Simulation summary

the gas-phase dissociative electron attachment e⁻ + Al(tBu) → Al⁻ + tBu
functional: B2GP-PLYP-D3(BJ)//ωB97X-D3(BJ)
remark: not checked against measurements
Eth (thermochemical, 0 K): 2.13 eV

gas-phase dissociative ionization e⁻ + ScCl3(OMe2) → ScCl3 + Me2O⁺ + 2 e⁻
functional: PBE0-D3(BJ)//ωB97X-D3(BJ)
remark: not checked against measurements
Eth (thermochemical, 0 K): 11.03 eV

gas-phase dipolar dissociation e⁻ + Ru(C4H6)(CO) → Ru(C4H6)⁻ + CO⁺ + e⁻, ligand: butadiene
functional: CCSD(T)//ωB97X-D3(BJ)
remark: not checked against measurements; some of this molecule's thresholds have a large triples correction
Eth (thermochemical, 0 K): 15.76 eV

dissociative electron capture by AgS yielding Ag⁻ + S in the gas phase
functional: CCSD(T)//ωB97X-D3(BJ)
remark: not checked against measurements
Eth (thermochemical, 0 K): 0.94 eV

gas-phase dissociative ionization e⁻ + Rh(MeCp)(cod) → Rh(cod) + MeCp⁺ + 2 e⁻, cod: 1,5-cyclooctadiene
functional: PBE0-D3(BJ)//ωB97X-D3(BJ)
remark: not checked against measurements; a ground state's spin is unsure
Eth (thermochemical, 0 K): 11.74 eV

Zr(OH)⁻ + O dissociation channel of electron attachment to an isolated ZrO(OH) molecule
functional: PBE0-D3(BJ)//ωB97X-D3(BJ)
remark: not checked against measurements
Eth (thermochemical, 0 K): 7.10 eV

gas-phase ion-pair formation e⁻ + SiH3(iPr-amd) → SiH2(iPr-amd)⁺ + H⁻ + e⁻, iPr-amd: N,N'-diisopropylacetamidinato
functional: PBE0-D3(BJ)//ωB97X-D3(BJ)
remark: not checked against measurements
Eth (thermochemical, 0 K): 7.20 eV

gas-phase dissociative ionization e⁻ + GaMe2(NHtBu) → GaMe(NHtBu) + CH3⁺ + 2 e⁻
functional: B2GP-PLYP-D3(BJ)//ωB97X-D3(BJ)
remark: not checked against measurements
Eth (thermochemical, 0 K): 12.96 eV

the gas-phase dissociative electron attachment e⁻ + CF3CHO → CF2CHO + F⁻, parent molecule: trifluoroacetaldehyde
functional: PBE0-D3(BJ)//ωB97X-D3(BJ)
remark: not checked against measurements
Eth (thermochemical, 0 K): 1.37 eV

ReF⁺ + O + 2e⁻ channel in electron ionization of gaseous ReOF
functional: B2GP-PLYP-D3(BJ)//ωB97X-D3(BJ)
remark: not checked against measurements
Eth (thermochemical, 0 K): 15.10 eV

gas-phase dissociative electron attachment e⁻ + NiH(acac) → NiH⁻ + acac, acac: acetylacetonato
functional: B2GP-PLYP-D3(BJ)//ωB97X-D3(BJ)
remark: not checked against measurements; a ground state's spin is unsure
Eth (thermochemical, 0 K): 3.65 eV

the gas-phase dissociative ionization e⁻ + C5Me5 → C9H12⁺ (SMILES CC1=C(C)C(C)=C(C)[C]1) + CH3 + 2 e⁻, parent molecule: pentamethylcyclopentadienyl radical
functional: B2GP-PLYP-D3(BJ)//ωB97X-D3(BJ)
remark: not checked against measurements; a ground state's spin is unsure
Eth (thermochemical, 0 K): 11.50 eV

gas-phase dipolar dissociation e⁻ + Rh(SiH3)(CO)4 → Rh(SiH3)(CO)3⁻ + CO⁺ + e⁻
functional: r2SCAN-D4//ωB97X-D3(BJ)
remark: not checked against measurements
Eth (thermochemical, 0 K): 12.92 eV

the gas-phase dissociative ionization e⁻ + SnH2(iPr) → SnH2⁺ (as loosely held pieces) + iPr + 2 e⁻
functional: CCSD(T)//ωB97X-D3(BJ)
remark: not checked against measurements
Eth (thermochemical, 0 K): 9.18 eV

gas-phase dissociative ionization e⁻ + LaMeCl2 → LaMeCl + Cl⁺ + 2 e⁻
functional: PBE0-D3(BJ)//ωB97X-D3(BJ)
remark: not checked against measurements
Eth (thermochemical, 0 K): 18.19 eV

TaHCl2⁻ + H dissociation channel of electron attachment to an isolated TaH2Cl2 molecule
functional: B2GP-PLYP-D3(BJ)//ωB97X-D3(BJ)
remark: not checked against measurements; a ground state's spin is unsure
Eth (thermochemical, 0 K): 1.93 eV

gas-phase dissociative ionization e⁻ + MgMe(NH2) → Mg(NH2)⁺ + CH3 + 2 e⁻
functional: B2GP-PLYP-D3(BJ)//ωB97X-D3(BJ)
remark: not checked against measurements
Eth (thermochemical, 0 K): 9.78 eV

Ru(CO)2⁻ + I dissociation channel of electron attachment to an isolated RuI(CO)2 molecule
functional: ωB97M-V//ωB97X-D3(BJ)
remark: not checked against measurements
Eth (thermochemical, 0 K): 1.63 eV

gas-phase dissociative ionization e⁻ + WF6(NMe3) → WF5(NMe3)⁺ + F + 2 e⁻
functional: PBE0-D3(BJ)//ωB97X-D3(BJ)
remark: not checked against measurements
Eth (thermochemical, 0 K): 11.44 eV

ionizing collision of an electron with a free BI2 molecule producing BI + I⁺ + 2e
functional: r2SCAN-D4//ωB97X-D3(BJ)
remark: not checked against measurements
Eth (thermochemical, 0 K): 12.93 eV

the gas-phase dissociative electron attachment e⁻ + SiBr2 → SiBr + Br⁻
functional: r2SCAN-D4//ωB97X-D3(BJ)
remark: not checked against measurements
Eth (thermochemical, 0 K): 0.40 eV

gas-phase dipolar dissociation e⁻ + Pt(CO)2(OH2) → Pt(CO)(OH2)⁻ + CO⁺ + e⁻
functional: ωB97M-V//ωB97X-D3(BJ)
remark: not checked against measurements; unsure, as CCSD(T) disagrees
Eth (thermochemical, 0 K): 14.68 eV

gas-phase dissociative ionization e⁻ + SiH3(dmae) → SiH2(dmae) + H⁺ + 2 e⁻, dmae: 2-dimethylaminoethoxo
functional: r2SCAN-D4//ωB97X-D3(BJ)
remark: not checked against measurements
Eth (thermochemical, 0 K): 17.21 eV

electron-impact ion-pair formation from gas-phase InF(OH) giving In(OH)⁺ and F⁻
functional: ωB97M-V//ωB97X-D3(BJ)
remark: not checked against measurements
Eth (thermochemical, 0 K): 8.61 eV

the gas-phase dissociative electron attachment e⁻ + WOCl3 → WCl3⁻ + O
functional: ωB97M-V//ωB97X-D3(BJ)
remark: not checked against measurements
Eth (thermochemical, 0 K): 5.02 eV

the gas-phase dissociative ionization e⁻ + AlPhCl2 → AlPhCl⁺ + Cl + 2 e⁻
functional: PBE0-D3(BJ)//ωB97X-D3(BJ)
remark: not checked against measurements
Eth (thermochemical, 0 K): 11.86 eV

gas-phase dissociative ionization e⁻ + YCl3(NHMe2) → YCl2(NHMe2) + Cl⁺ + 2 e⁻
functional: B2GP-PLYP-D3(BJ)//ωB97X-D3(BJ)
remark: not checked against measurements
Eth (thermochemical, 0 K): 18.65 eV

the gas-phase ion-pair formation e⁻ + RuHCl3 → RuHCl2⁺ + Cl⁻ + e⁻
functional: PBE0-D3(BJ)//ωB97X-D3(BJ)
remark: not checked against measurements; a ground state's spin is unsure
Eth (thermochemical, 0 K): 8.55 eV

gas-phase dissociative ionization e⁻ + WO2(OMe)2 → WO(OMe)2⁺ + O + 2 e⁻
functional: ωB97M-V//ωB97X-D3(BJ)
remark: not checked against measurements
Eth (thermochemical, 0 K): 14.09 eV

SiH3⁻ formation from CH2(SiH3)2 by gas-phase DEA with loss of neutral CH2SiH3, parent molecule: 1,3-disilapropane
functional: r2SCAN-D4//ωB97X-D3(BJ)
remark: not checked against measurements
Eth (thermochemical, 0 K): 2.14 eV

gas-phase reaction e + Al(AsH3) → AsH3⁺ + Al + 2e
functional: CCSD(T)//ωB97X-D3(BJ)
remark: not checked against measurements
Eth (thermochemical, 0 K): 9.87 eV

gas-phase dissociative ionization e⁻ + AsEt2 → AsEt⁺ + C2H5 + 2 e⁻
functional: PBE0-D3(BJ)//ωB97X-D3(BJ)
remark: not checked against measurements
Eth (thermochemical, 0 K): 10.83 eV